Crystal  Space group  Theory  Result
KNa₂IrCl₆  R3  r2SCAN+rVV10  hole mass (in the ab plane) 4.5 m_e; hole mass (along c) 3.6 m_e
Sr₃GaN₃  Pnma  r²SCAN  hole mass (along b) 0.71 m_e; hole mass (along c) 7.2 m_e; hole mass (along a) 7.8 m_e
Li2Cu2US4  C2/m  r²SCAN  hole mass (along b) 0.49 m_e; hole mass (along c) 15 m_e
MoOF  C2/m  r2SCAN+U+rVV10  hole mass (along b) 3.0 m_e; hole mass (along c) 3.8 m_e
Bi₂O(SO₄)₂  P1̄  r²SCAN  hole mass (at 8° from the normal to the bc plane) 12 m_e; hole mass (at 10° from the normal to the ac plane) 20 m_e; hole mass (at 13° from c) 44 m_e
RbCrP2Se3S4  C2  r2SCAN+rVV10  hole mass (at 6° from [101]) 1.2 m_e; hole mass (at 23° from [10−1]) 14 m_e; hole mass (along b) 25 m_e
Tl3Mn2PaTe6  C2/m  r2SCAN+rVV10  hole mass (normal to the ab plane) 0.30 m_e; hole mass (along a) 1.2 m_e; hole mass (along b) 1.2 m_e
Na3Nd3ZrSe8  R-3m  r2SCAN+rVV10  hole mass (in the ab plane) 0.84 m_e; hole mass (along c) 1.2 m_e
KPbPtBr₆  P1  r2SCAN+rVV10  hole mass (at 19° from the normal to the ab plane) 2.5 m_e; hole mass (at 15° from [1−10]) 4.2 m_e; hole mass (at 13° from [110]) 43 m_e
hexagonal RbMnCl₃  -  r2SCAN+U+rVV10  hole mass (in the ab plane) 4.3 m_e; hole mass (along c) 32 m_e
Na3NO4  Pbca  r²SCAN  hole mass (along b) 18 m_e; hole mass (along a) 30 m_e; hole mass (along c) 32 m_e
BaDyFe₂O₅  Pmma  r2SCAN+U  hole mass (along a) 3.2 m_e; hole mass (along c) 41 m_e
RbLaPdO₃  C2/m  r²SCAN  hole mass (along b) 1.3 m_e; hole mass (along c) 8.8 m_e
Sr2YTaO6  I4/m  r²SCAN  hole mass (in the ab plane) 2.6 m_e; hole mass (along c) 7.4 m_e
CsYCuCl₅  C2/c  r2SCAN+rVV10  hole mass (along b) 5.5 m_e; hole mass (at 6° from a) 9.9 m_e; hole mass (at 6° from the normal to the ab plane) 32 m_e
Ag₂MgGeS₄  Pmn2₁  r²SCAN  hole mass (along a) 0.48 m_e; hole mass (along c) 2.6 m_e; hole mass (along b) 4.0 m_e
Ba2BiCoO5  Cmc21  r2SCAN+U  hole mass (along b) 4.8 m_e; hole mass (along a) 11 m_e; hole mass (along c) 29 m_e
gamma-LiFeO₂  I4₁/amd  r2SCAN+U  hole mass (in the ab plane) 1.6 m_e; hole mass (along c) 3.0 m_e
CsLiPr₂S₄  Cmcm  r2SCAN+rVV10  hole mass (along c) 0.91 m_e; hole mass (along a) 2.4 m_e; hole mass (along b) 5.1 m_e
SrZnOS  Cmc2₁  r²SCAN  hole mass (along a) 0.97 m_e; hole mass (along b) 1.2 m_e; hole mass (along c) 2.8 m_e
CdGaAlTe₄  I4̄  r2SCAN+rVV10  hole mass (in the ab plane) 0.59 m_e; hole mass (along c) 0.63 m_e
FeV₂O₄  C2/c  r2SCAN+U  hole mass (at 5° from the normal to the ab plane) 3.7 m_e; hole mass (at 5° from a) 4.3 m_e; hole mass (along b) 8.2 m_e
C12H15N3S2  Cc  r2SCAN+rVV10  hole mass (at 9° from [10−1]) 13 m_e
CuAu-ordered GaAlN₂  -  r²SCAN  hole mass (in the ab plane) 0.97 m_e; hole mass (along c) 1.4 m_e